GGA-PBEsol run on Ag3Cu3Sn2 intermetallic in Pmm2 finished: V/N = 16 Å³/atom